Calculated properties

At the HSE06 hybrid DFT level, palladium on a lattice site (Pd<sub>Si</sub>) in elemental silicon (charge +1, spin 1/2, about C3v symmetry, nucleus: Si with 4 Si at 2.34 to 2.37 Å, 6.1 Å from the atom with the most spin, mean of 3 alike) (remark: the isotropic part lacks core polarization) shows a ²⁹Si A-tensor principal component of least magnitude of -12.8 MHz, a ²⁹Si principal hyperfine coupling constant (intermediate in magnitude) of -13.4 MHz and a largest-magnitude principal component of A(²⁹Si) of -26.1 MHz.